Computed values

Compound	Symmetry	System	Method	Remark	Result
ordered Mg₀.₁₂₅Zn₀.₈₇₅Se	No. 216	point defect Ge_Mg, chemically ordered alloy	DFT-HSE06	a further charge may be stable	maximum stable charge state 2 e; lowest thermodynamically stable charge state 0.00 e
ZrSiO4	I41/amd	Rh on Zr's site	DD-RSH-CAM	a further charge may be stable	maximum stable charge state 3 e
alpha-tellurium dioxide	No. 92	point defect Gd_Te	r2SCAN with HSE06 band edges	a further charge may be stable; this method missed its lab check	maximum stable charge state 2 e; lowest thermodynamically stable charge state -1 e
ordered Mg₀.₂₅Zn₀.₇₅Se	No. 215	point defect Asᵢ, chemically ordered alloy	DD-RSH-CAM	a lower state may be missing; the guest may have taken a host atom's site; a further charge may be stable; this method missed its lab check	maximum stable charge state 3 e
ordered AlSb₀.₅As₀.₅	No. 115	point defect Tiᵢ, chemically ordered alloy	DD-RSH-CAM	a lower state may be missing; a further charge may be stable; this method missed its lab check	maximum stable charge state 2 e; lowest thermodynamically stable charge state 0.00 e
ordered Mg₀.₅Zn₀.₅Se	No. 115	point defect Moᵢ, chemically ordered alloy	DFT-HSE06	a lower state may be missing; this method missed its lab check	maximum stable charge state 3 e
Al₇BN₈	No. 8	point defect Nb_B, chemically ordered alloy	DD-RSH-CAM	-	maximum stable charge state 2 e
GeAsSe	No. 52	point defect Pdᵢ	r2SCAN+rVV10 with HSE06 band edges	a lower state may be missing; a further charge may be stable	maximum stable charge state 2 e; lowest thermodynamically stable charge state 0.00 e
ordered Hf₀.₅Zr₀.₅O₂	No. 2	point defect Alᵢ, chemically ordered alloy	DFT-HSE06	a lower state may be missing; a further charge may be stable; this method missed its lab check	maximum stable charge state 3 e; lowest thermodynamically stable charge state -1 e
zinc-blende aluminum phosphide	No. 216	point defect Bi_P	DFT-HSE06	-	maximum stable charge state 1 e; lowest thermodynamically stable charge state 0.00 e
ZrO₂ (zirconia)	No. 137	point defect Y_Zr	DFT-HSE06	not checked against measurements	maximum stable charge state 1 e; lowest thermodynamically stable charge state -1 e
rutile magnesium fluoride	No. 136	point defect Wᵢ	DFT-HSE06	a lower state may be missing; a further charge may be stable; the carriers may be the host's own; a charge may not be stable; this method missed its lab check	maximum stable charge state 5 e
alpha-bismuth telluride	-	point defect Ruᵢ	DFT-HSE06	a lower state may be missing; this method missed its lab check	maximum stable charge state 2 e
BiSbTe₃	No. 10	point defect Hf_Sb, chemically ordered alloy	r2SCAN+rVV10 with HSE06 band edges	a further charge may be stable; this method missed its lab check	maximum stable charge state 1 e; lowest thermodynamically stable charge state 0.00 e
InAl3As4	P-43m	Ta on In's site, an ordered alloy	DD-RSH-CAM	-	maximum stable charge state 2 e
ordered Ga₀.₂₅Al₀.₇₅P	No. 215	point defect Ge_Al, chemically ordered alloy	DFT-HSE06	this method missed its lab check	maximum stable charge state 1 e; lowest thermodynamically stable charge state 0.00 e